## perovskite superlattice with SrTiO3 and SrSnO3 layered parallel to the (111) plane, P21/c phase, 1/1 cation-layer periodicity, no external stress
r2SCAN+rVV10 results
remark: not checked against measurements
largest displacement of O from its ideal site: 0.30 Å

## P at the (11-21)[1-100] symmetric tilt grain boundary in hcp Ru, substituting for Ru, 1.19 solute atoms per nm²
r2SCAN results
shortest P-Ru distance: 2.42 Å
Bader charge of the P solute: -0.27 e
expansion normal to the boundary, relative to the clean one: -0.02 Å

## Ti3AlC(001)/m-HfO2(001)/Ti3AlC(001) stack with an interstitial C, in the outermost atomic layer of the electrode at interface 1, areal density 7.5×10¹³ cm⁻²
PBEsol results
remark: one site in one model
Bader charge of the C atom: -2.42 e

## Fe_ad on free-standing ML 2H-MoS2
dielectric-dependent range-separated hybrid r2SCAN results
remark: a charge is only barely stable
most stable charge with Fermi level in mid gap: 1 e
highest stable charge: 1 e
lowest stable charge: -1 e

## gas-phase ligand exchange Ni(CH2CHCH2)Cp + AlH3 → NiH(CH2CHCH2) + AlH2Cp
PBE0-D3(BJ)//ωB97X-D3(BJ) results
remark: not checked against measurements
reaction enthalpy at 298 K: 109.0 kJ/mol

## Pca2₁ HfO2 with Al on 12.5% and Ta on 12.5% of the cation sites, σ = 0, single SQS configuration, Hf24Al4Ta4O64
r2SCAN+rVV10 results
mean static permittivity (at fixed strain): 23.7
static permittivity along the long axis a (at fixed strain): 18.3
static permittivity along b (at fixed strain): 26.3
static permittivity along the polar axis c (at fixed strain): 26.6

## amorphous oxide of In and Zn in the atomic ratio 5:1, O atom (bonded to 3 In and 1 Zn; 2.95 Å from the defect) at an O vacancy holding two H (charge +2; as one H on metal and a hydroxyl; the missing O was bonded to 3 In; nearest metals In at 2.1 Å, In at 2.1 Å, In at 2.3 Å, In at 3.4 Å and In at 3.6 Å)
LAK on r2SCAN geometries results
remark: such values missed their lab check; a learned potential made the glass; includes a lasting rearrangement of the glass
quadrupole coupling C_Q of ¹⁷O: -2.74 MHz

## gas-phase dissociative ionization e⁻ + HfCl3(NHMe) → HfCl2(NHMe)⁺ + Cl + 2 e⁻
ωB97M-V//ωB97X-D3(BJ) results
remark: not checked against measurements
thermochemical threshold energy at 0 K: 12.23 eV

## m-zirconium dioxide, nitrogen–hydrogen complex (N_O–H_i), lowest-energy configuration for each charge state
r2SCAN results
remark: the pair may not be bound; not checked against measurements
lowest principal value of the elastic dipole (positive if it expands the crystal) (charge -2, Fermi level at the valence band top): 0.0 eV
middle principal value of the elastic dipole (positive if it expands the crystal) (charge -2, Fermi level at the valence band top): 5.6 eV
highest principal value of the elastic dipole (positive if it expands the crystal) (charge -2, Fermi level at the valence band top): 14.8 eV

## cubic MgO (magnesium oxide) (space group Fm-3m), substitutional cobalt impurity at the magnesium site, neutral defect with 3 unpaired electrons
r2SCAN results
distance from Co to O (the 6 nearest O): 2.12 Å
stretching force constant between Co and O (the 6 nearest O): 2.2 eV/Å²

## Si(100)-(2×1) slab, one OH plus one H per dimer, every OH on the same row side, after F substitution of 2.5 OH per square nanometre, removal of one surface atom as SiF2(g), cell area 1.18 nm²
r2SCAN+rVV10 results
remark: not checked against measurements; an upper bound
removal energy (at the easiest site found, with any ligands taken from the surface): 5.21 eV

## monoclinic HfO2 (space group P21/c), Ti on Hf's site next to interstitial N, in its lowest form at each charge
DD-r2SCAN results
remark: not checked against measurements
relaxation volume (charge +2, Fermi level at the valence band top): -2.2 Å³
relaxation volume (charge +2, Fermi level at the conduction band bottom): 0.3 Å³

## B4 zinc oxide, oxygen divacancy (V_O–V_O), charge +1, spin 1/2, about C1 symmetry, nucleus: O with 4 Zn at 1.93 to 2.01 Å, 3.22 Å from the atom with the most spin
r2SCAN on HSE06 geometries results
remark: this charge is never the stable one; in a test radical the isotropic part was over 25% off the all-electron value
isotropic ¹⁷O hyperfine coupling a: -19.7 MHz
axial ¹⁷O hyperfine coupling b (A∥ = a + 2b): -4.48 MHz

## H-MoSTe/MoSe2 van der Waals bilayer with AbA CbC stacking (Janus monolayer on top, ordered Te-Mo-S upward), stacking listed bottom to top, anions in uppercase, layers strained to a common in-plane lattice constant
r2SCAN+rVV10 results
remark: not checked against measurements
valence band maximum relative to the vacuum above (at Γ): -6.131 eV
share of the valence band maximum on layer 1 from the bottom: 1 %
share of the valence band maximum on layer 2 from the bottom: 99 %
conduction band minimum relative to the vacuum above (at K): -5.490 eV
share of the conduction band minimum on layer 1 from the bottom: 100 %
share of the conduction band minimum on layer 2 from the bottom: 0.00 %

## amorphous oxide with a metal composition of In:Ga:Zn = 5:1:6, O atom (neighbours Zn at 1.96 Å (which has 4 O), Zn at 1.99 Å (4 O), Zn at 2.04 Å (4 O), Zn at 2.07 Å (4 O); 2.34 Å from the defect) at interstitial H (charge 0; as H on metal; nearest metals Zn at 1.7 Å, Zn at 2.0 Å, Zn at 2.5 Å, In at 2.6 Å and Zn at 3.0 Å)
LAK on r2SCAN geometries results
remark: a learned potential made the glass; the structure isn't a minimum in HSE06; this form is never the stable one in HSE06
net s spin on the atom (in its PAW sphere): 0.006 electrons
net p spin on the atom (in its PAW sphere): 0.176 electrons

## cubic Ag (silver) (space group Fm-3m), atomic chlorine adsorbed on the (111) surface, unreconstructed vicinal (557) surface, close-packed A-type steps (square microfacet), terrace width 14.1 Å, one Cl per 8.6 Å of step edge, adsorbed mid-terrace and bonded to 2 terrace Ag
PBEsol results
remark: converged only to about 0.04 eV
change in the work function from the clean surface's: 0.21 eV

## Co3C (space group Pnma)
r2SCAN+rVV10//rev-vdW-DF2 results
remark: not checked against measurements
energy of formation: 0.19 eV/atom
experiment: formation enthalpy 3.95 kcal/mol (298 K)

## amorphous InGaZnO4 of low density (4.75 g/cm³), O atom (of a hydroxyl; neighbours In at 2.06 Å (which has 4 O), In at 2.30 Å (5 O); H at 0.968 Å; 0.97 Å from the defect) at interstitial H (charge +1; as a hydroxyl; nearest metals In at 2.6 Å, In at 2.6 Å, Zn at 3.7 Å, Zn at 3.7 Å and Zn at 3.8 Å)
HSE06 on r2SCAN geometries results
remark: such values missed their lab check; a learned potential made the glass
quadrupole coupling C_Q of ¹⁷O: 8.00 MHz
field-gradient asymmetry η: 0.64

## gaseous RuOF3, name: trifluorooxoruthenium
B2GP-PLYP-D3(BJ)//ωB97X-D3(BJ) results
remark: not checked against measurements
vertical ionization energy: 11.06 eV
adiabatic ionization energy: 10.79 eV
vertical electron affinity: 2.73 eV

## surface reaction Al(CH3)2Cl* + TiF4* → Al(CH3)2ClF* + TiF3* on the Al-terminated γ-TiAl(110) surface
optB88-vdW//rev-vdW-DF2 results
remark: the same calculation in rev-vdW-DF2 missed its lab check; a much lower path may exist
activation barrier from the separately adsorbed reactants: 1.57 eV

## SiO* dissociation to O* and Si* on the Mo(321) surface
rev-vdW-DF2 results
remark: this method missed its lab check; the barrier may be too low, as DFT didn't follow the whole path
activation barrier from the adsorbed reactant: 0.41 eV
energy of the transition state relative to the gas-phase reactant: -4.07 eV

## gaseous Pt(C8H8F6NO2)2 (C8H8F6NO2 has SMILES COCCN=C(C=C([O-])C(F)(F)F)C(F)(F)F), from the crystal with space group P-1, 2 formula units per primitive cell, hypothetical packing copied from the Pd analogue, an ordered model of a disordered crystal
r2SCAN on an unrelaxed geometry taken from a crystal results
energy of the S = 1 state relative to the S = 0 state: 206 kJ/mol

## the gas-phase dissociative ionization e⁻ + W(PF3)2 → W(PF3)⁺ + PF3 + 2 e⁻
B2GP-PLYP-D3(BJ)//ωB97X-D3(BJ) results
remark: not checked against measurements
thermochemical threshold energy at 0 K: 8.89 eV

## amorphous oxide of Ga and Zn in the atomic ratio 5:1, O atom (neighbours Ga at 1.88 Å (which has 5 O), Ga at 1.88 Å (4 O), Ga at 1.97 Å (5 O)), defect-free, melt-quenched sample 1
r2SCAN results
remark: not checked against measurements; a learned potential made the glass
initial-state O 1s binding-energy shift (relative to its element's mean in the defect-free film): 0.33 eV